Relaxed structures from a DFT study of S on Si's site next to interstitial Ni in Si (Fd-3m)

They can include metastable forms, forms that only their symmetry keeps from distorting, and reference structures, such as a clean host or a free molecule. Many lattices were held, and may come from another functional. Learned potentials proposed many of the starting structures, and made any amorphous part.

A supercell with the defect (1 Ni, 1 S and 215 Si atoms), relaxed in r2SCAN:
217
Lattice="16.3327 0 0 0 0 16.3327 0 -16.3327 0" pbc="T T T"
Si 11.595 -15.755 0.575
Si 11.611 -4.672 0.612
Si 0.751 -15.606 0.703
Si 6.129 -15.648 0.68
Si 8.881 -12.967 0.676
Si 3.427 -12.904 0.692
Si 14.291 -12.945 0.68
Si 0.674 -10.206 0.682
Si 6.149 -10.209 0.679
Si 11.572 -10.209 0.674
Si 3.402 -7.491 0.683
Si 8.864 -7.467 0.666
Si 14.286 -7.47 0.676
Si 0.688 -4.776 0.657
Si 6.125 -4.77 0.676
Si 3.418 -2.038 0.691
Si 8.839 -2.044 0.665
S 15.045 -1.531 1.434
Si 10.266 -14.359 2.021
Si 4.777 -14.283 2.045
Si 15.662 -14.286 2.049
Si 2.045 -11.559 2.046
Si 7.513 -11.587 2.034
Si 12.933 -11.573 2.034
Si 4.775 -8.852 2.04
Si 10.213 -8.84 2.029
Si 15.646 -8.838 2.035
Si 7.493 -6.125 2.034
Si 12.911 -6.086 1.998
Si 4.774 -3.407 2.044
Si 10.212 -3.405 2.014
Si 7.489 -0.684 2.034
Si 2.044 -6.124 2.051
Si 2.078 -0.674 2.065
Si 12.956 -0.646 2.13
Si 15.801 -3.482 2.19
Si 8.862 -15.666 3.393
Si 3.428 -15.645 3.418
Si 0.685 -12.923 3.408
Si 6.14 -12.928 3.403
Si 11.581 -12.948 3.39
Si 3.409 -10.204 3.407
Si 8.857 -10.208 3.392
Si 14.292 -10.207 3.396
Si 0.68 -7.49 3.404
Si 6.135 -7.489 3.398
Si 11.574 -7.466 3.378
Si 3.416 -4.767 3.41
Si 8.853 -4.758 3.39
Si 14.267 -4.775 3.411
Si 11.576 -2.072 3.394
Si 6.131 -2.041 3.403
Si 14.316 -15.607 3.471
Si 0.778 -2.04 3.499
Si 10.215 -11.577 4.744
Si 12.931 -8.835 4.745
Si 2.046 -14.29 4.768
Si 7.503 -14.292 4.756
Si 12.938 -14.255 4.802
Si 4.77 -11.571 4.764
Si 15.656 -11.559 4.766
Si 7.492 -8.853 4.755
Si 2.047 -8.844 4.769
Si 4.775 -6.132 4.762
Si 10.209 -6.123 4.751
Si 15.662 -6.125 4.766
Si 2.109 -3.418 4.83
Si 7.495 -3.402 4.758
Si 12.937 -3.401 4.782
Si 4.78 -0.679 4.772
Si 10.228 -0.68 4.757
Si 15.676 -0.675 4.797
Si 0.695 -15.645 6.15
Si 6.136 -15.649 6.123
Si 11.576 -15.648 6.129
Si 3.405 -12.929 6.127
Si 8.855 -12.928 6.118
Si 0.685 -10.206 6.131
Si 6.128 -10.208 6.122
Si 11.574 -10.208 6.105
Si 3.406 -7.483 6.129
Si 8.849 -7.489 6.113
Si 14.293 -7.491 6.124
Si 0.688 -4.767 6.138
Si 6.131 -4.763 6.121
Si 11.567 -4.773 6.124
Si 8.857 -2.044 6.117
Si 14.301 -2.038 6.14
Si 14.302 -12.903 6.151
Si 3.437 -2.032 6.161
Si 4.764 -14.294 7.485
Si 10.209 -14.288 7.483
Si 15.656 -14.283 7.499
Si 2.042 -11.571 7.492
Si 7.487 -11.572 7.48
Si 12.93 -11.547 7.495
Si 10.208 -8.856 7.469
Si 15.652 -8.852 7.495
Si 4.764 -8.85 7.486
Si 2.041 -6.132 7.497
Si 7.487 -6.131 7.476
Si 12.93 -6.132 7.483
Si 4.774 -3.409 7.496
Si 10.208 -3.408 7.482
Si 15.655 -3.407 7.495
Si 2.05 -0.679 7.502
Si 7.488 -0.681 7.476
Si 12.931 -0.679 7.491
Si 8.837 -15.648 8.833
Si 6.12 -12.929 8.842
Si 11.57 -12.922 8.843
Si 8.845 -10.209 8.84
Si 6.122 -7.486 8.845
Si 11.566 -7.5 8.835
Si 8.841 -4.77 8.839
Si 14.286 -4.77 8.847
Si 6.116 -2.04 8.839
Si 11.563 -2.045 8.843
Si 3.399 -15.649 8.859
Si 14.29 -15.648 8.851
Si 0.68 -12.928 8.863
Si 3.4 -10.208 8.85
Si 14.29 -10.207 8.872
Si 0.676 -7.489 8.857
Si 3.398 -4.763 8.854
Si 0.68 -2.041 8.854
Si 2.034 -14.293 10.226
Si 7.478 -14.29 10.2
Si 12.922 -14.288 10.204
Si 4.758 -11.572 10.208
Si 10.205 -11.566 10.204
Si 15.646 -11.586 10.235
Si 2.034 -8.853 10.214
Si 7.481 -8.85 10.203
Si 12.928 -8.836 10.22
Si 4.755 -6.131 10.209
Si 10.203 -6.141 10.191
Si 15.646 -6.125 10.214
Si 2.036 -3.402 10.217
Si 7.458 -3.41 10.18
Si 12.92 -3.411 10.202
Si 4.754 -0.681 10.209
Si 10.183 -0.684 10.184
Si 15.644 -0.684 10.211
Si 11.538 -15.65 11.531
Si 8.796 -2.043 11.519
Si 0.669 -15.667 11.585
Si 6.111 -15.648 11.559
Si 14.286 -12.967 11.603
Si 3.395 -12.927 11.578
Si 8.837 -12.926 11.56
Si 0.67 -10.208 11.58
Si 6.117 -10.209 11.567
Si 11.567 -10.209 11.569
Si 3.391 -7.488 11.572
Si 8.842 -7.493 11.565
Si 14.278 -7.466 11.588
Si 0.668 -4.758 11.575
Si 6.116 -4.77 11.565
Si 11.55 -4.778 11.55
Si 3.394 -2.043 11.581
Si 14.274 -2.045 11.561
Si 10.124 -3.429 12.842
Si 4.763 -14.287 12.93
Si 10.19 -14.297 12.912
Si 2.024 -11.576 12.937
Si 7.482 -11.565 12.927
Si 12.926 -11.574 12.932
Si 4.749 -8.854 12.929
Si 10.209 -8.845 12.93
Si 15.641 -8.84 12.934
Si 2.029 -6.123 12.931
Si 7.472 -6.139 12.926
Si 4.76 -3.408 12.93
Si 15.625 -3.405 12.934
Si 7.462 -0.684 12.905
Si 12.848 -0.714 12.879
Si 15.632 -14.359 12.988
Si 12.925 -6.088 12.952
Si 2.034 -0.68 12.951
Si 11.463 -2.093 14.186
Si 14.181 -15.755 14.319
Si 3.407 -15.647 14.299
Si 8.808 -15.649 14.262
Si 0.67 -12.948 14.305
Si 6.119 -12.92 14.293
Si 11.551 -12.936 14.273
Si 3.383 -10.205 14.297
Si 8.846 -10.208 14.29
Si 14.284 -10.209 14.295
Si 0.654 -7.465 14.296
Si 6.114 -7.498 14.288
Si 11.566 -7.474 14.288
Si 3.401 -4.771 14.29
Si 8.831 -4.775 14.273
Si 14.222 -4.669 14.334
Si 0.671 -2.073 14.3
Si 6.12 -2.044 14.286
Si 7.481 -14.287 15.644
Si 12.917 -14.288 15.64
Si 10.21 -11.573 15.647
Si 12.927 -8.838 15.648
Si 10.231 -6.09 15.646
Si 15.608 -6.085 15.633
Si 7.481 -3.41 15.642
Si 12.904 -3.176 15.627
Si 10.157 -0.713 15.57
Si 2.081 -14.256 15.66
Si 15.646 -11.573 15.654
Si 4.771 -11.547 15.653
Si 2.023 -8.833 15.653
Si 7.497 -8.836 15.65
Si 4.761 -6.131 15.652
Si 2.06 -3.4 15.66
Si 4.77 -0.678 15.652
Si 15.738 -0.646 15.679
Ni 13.558 -1.009 16.28
